We ran HSE06 on Sc$_{4}$Pt$_{3}$Ga (R-3m) and found that its calculated energy gap is 0.00 eV.

We ran r2SCAN0 on CaPb4S5 (I4/m) and found that its calculated max. energy gap near E$_{F}$ is 2.465 eV and its calculated HOMO-LUMO gap is 2.465 eV.

When the (010) surface of Au4InSn2 (Pbam) (10.4 Å film) is calculated with r2SCAN, the nearest-neighbor distance averaged over all atoms is 2.694 Å, the film thickness measured between the outermost atomic centers is 9.255 Å and the minimum distance between any two atoms is 2.633 Å.

When a (001) film of Ti2TaNb8 (about 12 Å thick (on the ordered crystal's own axes), with Zr for the outermost Nb) is calculated with r2SCAN, the workfunction is 3.26 eV.

We ran SCAN+rVV10 on Ir substituting for W in WO3 (P-421m) (1 in 8) and found that its M$_{tot}$ per cell is 3 μB and its highest spin magnetic moment among all atomic sites is 1.213 μB.

We ran PBEsol on the (010) surface of Ti$_{2}$HfMoC$_{4}$ (C2/m) (6.2 Å thick layer) and found that its workfunction is 4.00 eV.

We ran r2SCAN+rVV10 on PbMn$_{2}$Cl$_{6}$ (P-31m) (remark: doubtful: it includes the strain energy of another functional's geometry) and found that its E$_{f}$ is -1.59 eV per atom.

We ran r2SCAN on the (10-10) surface of Sc$_{3}$Sb$_{2}$S (P-3m1) (13.6 Å thick layer) and found that its nearest-neighbor distance averaged over all atoms is 2.711 Å, its film thickness measured between the outermost atomic centers is 12.98 Å and its minimum distance between any two atoms is 2.453 Å.

When a neutral Ga vacancy in AgGaAl5 (P4/mmm) (28-atom cell) is calculated with r2SCAN, the N(E) within ~0.4 eV of E$_{F}$ is 0.406 states/eV per atom.

When P-site Se (site 1 of 3) in Ce$_{2}$Fe$_{12}$P$_{7}$ (P-6) (1 in every 14 substituted) is calculated with LDA, the N(E) within ~0.4 eV of E$_{F}$ is 1.008 states/eV per atom, the spin polarisation near the Fermi level is 1.29 %, the M$_{tot}$ per cell is 2.017 μB and the highest spin magnetic moment among all atomic sites is 0.587 μB.

We ran HSE03 on Hf3Pt2PdZnIn2 (Amm2) and found that its N(E) within ~0.2 eV of E$_{F}$ is 0.232 states/eV per atom.

We ran r2SCAN on Ta$_{4}$Al$_{5}$ (I4/mmm) and found that its E$_{f}$ is -0.28 eV per atom.